When monoclinic Hg₅SeTe₄ (Cm) is calculated with Stillinger-Weber (force field) (remark: without LO-TO splitting), the highest zone-center phonon is 202 cm⁻¹.
When hexagonal ZrSiC₂ (P6₃mc) is calculated with PET-MAD-S 1.6 (machine-learned potential) (remark: without LO-TO splitting), the highest zone-center phonon is 828 cm⁻¹.
When tetragonal Zn₅S₄Te (I-4m2) is calculated with Stillinger-Weber (force field) (remark: without LO-TO splitting), the highest zone-center phonon is 457 cm⁻¹.
When orthorhombic W₃GeSi₅ (Fmm2) is calculated with SevenNet-l3i5 (machine-learned potential) (remark: without LO-TO splitting), the highest zone-center phonon is 465 cm⁻¹.